transition-state theory on r2SCAN+rVV10 with PBEsol's prefactor gives a single Ru adatom on one layer of pseudomorphic Co on Ru(0001) (remark: not checked against measurements; a lower site may have been missed; the adatom is metastable, as it's lower once it enters or rearranges the surface; it's partly embedded in the top layer; the program warned about an electronic state; functionals disagree on its spin; the added element's arrangement is assumed) a hop frequency per pathway in the easiest direction at 25 °C of 240000 s⁻¹, a hop frequency per pathway in the easiest direction at 100 °C of 7.3e+06 s⁻¹, a hop frequency per pathway in the easiest direction at 250 °C of 3.6e+08 s⁻¹ and a hop frequency per pathway in the easiest direction at 400 °C of 3.1e+09 s⁻¹.

transition-state theory on r2SCAN+rVV10 gives Pt/Au(111) (single adatom, 1.5% biaxial compression) (remark: not checked against measurements) a hop frequency per pathway in the easiest direction at 25 °C of 1.7e+10 s⁻¹ and a hop frequency per pathway in the easiest direction at 100 °C of 4.5e+10 s⁻¹.

transition-state theory on r2SCAN+rVV10 with PBEsol's prefactor gives Zn/W(211) (single adatom) (remark: this method missed its lab check on barriers; the program warned about an electronic state; the slab's magnetism may be an artefact) a hop frequency per pathway in the easiest direction at 25 °C of 3.2e+06 s⁻¹, a hop frequency per pathway in the easiest direction at 100 °C of 4.8e+07 s⁻¹, a hop frequency per pathway in the easiest direction at 250 °C of 1.1e+09 s⁻¹ and a hop frequency per pathway in the easiest direction at 400 °C of 5.8e+09 s⁻¹.

transition-state theory on PBEsol with r2SCAN+rVV10's prefactor gives a single Y adatom on Pt(111) (remark: the same calculation in r2SCAN+rVV10 missed its lab check on barriers; only a scale, as the barrier is under 3 kT) a hop frequency per pathway in the easiest direction at 400 °C of 1.4e+11 s⁻¹.